compound & system & functional & remark & initial-state O 1s binding-energy shift (relative to its element's mean in the defect-free film) [eV] & initial-state O 1s binding-energy shift (relative to the same atom without the defect) [eV] \\
\hline
low-density amorphous InGaZnO$_4$ (5.53 g/cm³) & O atom (bonded to 2 In, 1 Ga and 1 Zn; 3.11 Å from the defect) at interstitial H (charge -1; as H on metal; nearest metals In at 1.7 Å, Ga at 2.9 Å, In at 2.9 Å, Ga at 3.4 Å and Ga at 3.5 Å) & r2SCAN meta-GGA & not checked against measurements; a learned potential made the glass; usually not the lowest form at this charge; includes a lasting rearrangement of the glass; without the cell's charged background, about 0.2 eV higher per unit of positive charge; with the core hole its sign may differ & 0.51 & 0.06 \\